According to r2SCAN, neutral interstitial N in ZrTiSi (No. 129) (simulation box of 24 atoms) has a density of states within about 0.4 eV of the Fermi level of 0.646 states/eV per atom. According to LDA, an Ir dopant on a Hf site in hexagonal HfB2 (on 1 of 8 sublattice sites) has a density of states within about 0.4 eV of the Fermi level of 0.203 states/eV per atom. At the rigid-ion Morse (force field) level, Ca2MgO3 (P-3m1) (remark: without LO-TO splitting) shows a highest zone-center phonon frequency of 626 cm-1. According to PET-MAD-S 1.6 (machine-learned potential), the Y5RuIr4(110) surface (No. 123) (thickness t = 4.8 Å) has a surface energy of 1.5 J/m2. According to rMS-RPBEl, BaZn2Sb2 (P-3m1) has a density of states within about 0.2 eV of the Fermi level of 0.049 states/eV per atom. According to HSE06, Fr2Se3 (No. 36) has a theoretical smallest direct gap of 1.807 eV. According to AM05, an As dopant on a S site (next to 2 Mn and 1 Ta) in a sheet of TaMn2S6 (on 1 of 18 sublattice sites) has a density of states within about 0.4 eV of the Fermi level of 0.427 states/eV per atom, a spin polarisation near the Fermi level of -38.68 %, a net spin moment of the cell of 13.69 μB and a largest spin moment on one atom of 2.336 μB. At the PBEsol level, the Mg2Pb2Se3Te(010) surface (No. 1) (thickness t = 4.2 Å) shows a surface energy of 0.3 J/m2. At the LDA level, the Sc2BiO2(101) surface (No. 139) (thickness t = 7.0 Å) (remark: doubtful) shows a density of states within about 0.2 eV of the Fermi level of 0.220 states/eV per atom. According to HSE06, Cr4InAlC2 (No. 187) has a theoretical band gap of 0.0 eV. According to r2SCAN, HfScGe2Sb2 (Imma) has a density of 8.078 g/cm³, a mean distance to the nearest neighbour of 2.829 Å, a lattice constant a of 5.371 Å, a lattice constant b of 5.373 Å, a lattice constant c of 17.44 Å and a mean distance from Hf to its 9 nearest neighbours of 2.947 Å. At the TM level, the (110) surface of Sc2RuIr (Fm-3m) (4.5 Å film) shows a density of states within about 0.2 eV of the Fermi level of 1.090 states/eV per atom. At the PBEsol+U level, the (001) surface of CuBiO3 (P21/c) (12.6 Å film) shows an electron affinity of 4.9 eV. According to PBEsol, Hf6VZn5 (No. 65) has a volume of 17 Å³/atom. According to HSE06, neutral antisite Ti on the Sn sublattice in Ti3Sn (No. 223) (Sn-rich environment, 32 atoms per supercell) (remark: doubtful: it includes the strain energy of another functional's geometry) has a formation energy of 1.3 eV. Experiment gives Li3As (P63/mmc) a = 4.377, c = 7.801 Å (Na3As type). At the r2SCAN level, Li3As (P63/mmc) shows a lattice constant a of 4.342 Å and a lattice constant c of 7.766 Å. At the SevenNet-0 (machine-learned potential) level, a neutral vacancy on the Ru sublattice in Zr4RuPd (No. 123) (supercell size: 24 atoms, reference: pure elements) shows a formation energy of 2.0 eV. At the SOGGA level, Ti2RuNi2Al5 (No. 123) (remark: doubtful: it includes the strain energy of another functional's geometry) shows a formation energy of -0.6 eV/atom. According to HSE06, the Li2Ba2ThS5(100) surface (No. 12) (thickness t = 12.0 Å) has a mean distance to the nearest neighbour of 2.558 Å, a distance between the film's outermost nuclei of 9.480 Å and a shortest distance between two atoms of 2.342 Å. According to optB86b-vdW, the MgY2GeO6(11-20) surface (No. 148) (thickness t = 10.8 Å) (remark: doubtful: it includes the strain energy of another functional's geometry) has a surface energy of 1.4 J/m2. At the optB88-vdW level, CeYRh2P2 (No. 7) shows a density of states within about 0.4 eV of the Fermi level of 1.650 states/eV per atom. At the r2SCAN level, neutral antisite Ca on the Pt sublattice (site 3 of 4) in Ca2HfPt7P3 (No. 119) (simulation box of 26 atoms) shows a density of states within about 0.4 eV of the Fermi level of 0.339 states/eV per atom. According to HSE06, the MgTiZn2(110) surface (No. 225) (thickness t = 4.5 Å) has a work function of 3.8 eV. According to PET-MAD-S 1.6 (machine-learned potential), V3Al2C (P4132) has a shear modulus (Hill average) of 128.3 GPa, a Young's modulus (Hill average) of 309.0 GPa, an elastic constant C11 of 323.4 GPa, an elastic constant C12 of 99.72 GPa, an elastic constant C44 of 140.6 GPa and a Poisson's ratio (Hill average) of 0.204.